DFT results

| Formula | System | Theory | Remark | Result |
|---|---|---|---|---|
| a-Si3N4 with 4.3 NH2/nm² and 4.3 NH/nm² | reaction N-H* + RuCpEt(CO)2 → N-RuEt(CO)2* + CpH (RuCpEt(CO)2 = dicarbonyl(cyclopentadienyl)(ethyl)ruthenium), surface cell area 1.16 nm² | HSE06-D3(BJ)//r2SCAN+rVV10 | r2SCAN+rVV10 missed its lab check on barriers; a higher saddle may lie on the way; its edge-sharing tetrahedra may be unusually reactive; one patch of a glass that a learned potential made; the slab has a lower form | activation barrier (from the adsorbed state) 1.71 eV; transition-state energy (relative to the separated reactants) 0.81 eV |
| amorphous SiO2 with 4.1 OH per nm² | reaction O-Si(SiCl3)Cl2* + H2O → O-Si(SiCl3)Cl(OH)* + HCl (co-reactant's ligand exchange; following O-H* + Si2Cl6 → O-Si(SiCl3)Cl2* + HCl; the grafted Si is bonded to one O of the surface; SiCl3 = trichlorosilyl), 1.45 nm² cell | RPBE//r2SCAN+rVV10 | r2SCAN+rVV10 missed its lab check on barriers; a higher saddle may lie on the way; one patch of a glass that a learned potential made | activation barrier (from the adsorbed state) 0.67 eV; transition-state energy (relative to the separated reactants) 0.47 eV; reverse barrier (from the adsorbed products) 0.71 eV |
| hydroxylated m-ZrO2(-111) with 4.5 bridging OH/nm² | reaction Mo(C6H6)2 → Mo(C6H6)* + C6H6, surface cell area 1.33 nm² | r2SCAN+rVV10 | this method missed its lab check on barriers; a lower path may exist; from a constrained structure, not a true saddle | activation barrier (from the adsorbed state) 2.28 eV |
| otherwise clean 2×1 surface of fully strained Si0.5Ge0.5(001) on Si, in-plane strain −2.0% | reaction SiHCl2* → SiCl2* + H* (decomposition of an adsorbed fragment; the group's H moves to a surface Si atom that is three or more bonds from its site, and its Si atom bonds to a surface Ge atom that is two bonds from its site) at the two atoms of one dimer (Si-SiHCl2 and Si-H), 2.36 nm² supercell | rev-vdW-DF2//r2SCAN+rVV10 | r2SCAN+rVV10 missed its lab check on barriers; a lower path may exist; one random arrangement of the alloy; the reference surface relaxed to a lower form | activation barrier 1.79 eV; reverse barrier 2.08 eV |